First-principles data

crystal  case  method  remark  quadrupole coupling C_Q of ¹⁷O [MHz]  field-gradient asymmetry η
amorphous InGaZnO4  O atom (bonded to 1 In and 3 Ga; 3.15 Å from the defect) at an O vacancy (charge 0; the missing O was bonded to 2 Ga and 1 Zn; nearest metals Ga at 1.6 Å, Zn at 1.6 Å, Ga at 1.7 Å, Zn at 3.1 Å and In at 3.3 Å)  r2SCAN  such values missed their lab check; a learned potential made the glass  2.96  0.65